DFT results

formula & space group & system & method & remark & top optical phonon [cm-1] \\
\hline
ilmenite-type ZnGeO3 & R-3 & +3% biaxial strain in the (11-20) plane, other dimensions held & PBEsol & without LO-TO splitting & 643 \\